Simulation summary

We ran r2SCAN on Ba₂O₈Pt₃ (C2/m, monoclinic) (remark: without LO-TO splitting) and found that its maximum zone-center phonon frequency (no LO-TO splitting) is 644 cm-1.
We ran r2SCAN on PbCl2-type ThS2 (Pnma) (remark: without LO-TO splitting) and found that its maximum zone-center phonon frequency (no LO-TO splitting) is 334 cm-1.
When Ca₂MgMoO₆ (C2/m, monoclinic) is calculated with r2SCAN (remark: without LO-TO splitting), the maximum zone-center phonon frequency (no LO-TO splitting) is 820 cm-1.
We ran r2SCAN on HfNb₃O₂₄P₆ (R3, rhombohedral) (remark: has imaginary modes; without LO-TO splitting) and found that its maximum zone-center phonon frequency (no LO-TO splitting) is 1258 cm-1.
We ran r2SCAN on ZrNi2P2 (I4/mmm) (remark: without LO-TO splitting) and found that its maximum zone-center phonon frequency (no LO-TO splitting) is 446 cm-1.
We ran r2SCAN+rVV10 on AgBaBiTe₃ (P2₁/m, monoclinic) (remark: without LO-TO splitting) and found that its maximum zone-center phonon frequency (no LO-TO splitting) is 126 cm-1.
When Cd₃MgS₄ (P-43m, cubic) is calculated with r2SCAN+rVV10 (remark: without LO-TO splitting), the maximum zone-center phonon frequency (no LO-TO splitting) is 339 cm-1.
When lithium tetrafluoroberyllate (Li₂BeF₄) (R-3, rhombohedral) is calculated with r2SCAN (remark: without LO-TO splitting), the maximum zone-center phonon frequency (no LO-TO splitting) is 877 cm-1.
We ran r2SCAN on As₃CuO₈ (C2/m, monoclinic) (remark: has imaginary modes; without LO-TO splitting) and found that its maximum zone-center phonon frequency (no LO-TO splitting) is 940 cm-1.
We ran r2SCAN+U on CrFeO₃ (R-3, rhombohedral) (remark: without LO-TO splitting) and found that its maximum zone-center phonon frequency (no LO-TO splitting) is 670 cm-1.
When Ba₂La₂NiO₁₂W₂ (R-3m, rhombohedral) is calculated with r2SCAN+U (remark: has imaginary modes; without LO-TO splitting), the maximum zone-center phonon frequency (no LO-TO splitting) is 857 cm-1.
We ran r2SCAN on beta-ammonium lithium sulfate (Pna2₁, orthorhombic) (remark: has imaginary modes; without LO-TO splitting) and found that its maximum zone-center phonon frequency (no LO-TO splitting) is 3469 cm-1.
When thallium tetrafluoroaluminate (TlAlF₄) (I4/mcm, tetragonal) is calculated with r2SCAN (remark: has imaginary modes; without LO-TO splitting), the maximum zone-center phonon frequency (no LO-TO splitting) is 656 cm-1.
When CaVSi4O11 (Pna21) is calculated with r2SCAN+U (remark: without LO-TO splitting), the maximum zone-center phonon frequency (no LO-TO splitting) is 1149 cm-1.
We ran r2SCAN on BaCaSn (P6₃mc, hexagonal) (remark: has imaginary modes; without LO-TO splitting) and found that its maximum zone-center phonon frequency (no LO-TO splitting) is 180 cm-1.
We ran r2SCAN on Bi₂F₂OSr₂Ti₂ (I4/mmm, tetragonal) (remark: without LO-TO splitting) and found that its maximum zone-center phonon frequency (no LO-TO splitting) is 464 cm-1.